compound & case & theory & remark & O 1s binding energy shift in the initial-state approximation, relative to the O mean in the pristine film [eV] & O 1s binding energy shift without final-state effects, relative to the same atom in the absence of the defect [eV] \\
\hline
non-crystalline InGaZnO$_{4}$ & O atom (bonded to 2 In and 2 Ga; 2.97 Å from the defect) at an O vacancy holding one H (charge -1; as H on metal; the missing O was bonded to 1 In, 1 Ga and 1 Zn; nearest metals Ga at 1.8 Å, Zn at 2.1 Å, In at 2.6 Å, Zn at 2.7 Å and Zn at 3.3 Å) & r²SCAN & not checked against measurements; a learned potential made the glass; it may ionize in a larger cell; metals trap two of the electrons, and in HSE06 such forms are almost never as stable as charge +1; includes a lasting rearrangement of the glass; without the cell's charged background, about 0.2 eV higher per unit of positive charge; with the core hole its sign may differ & 0.19 & -0.15 \\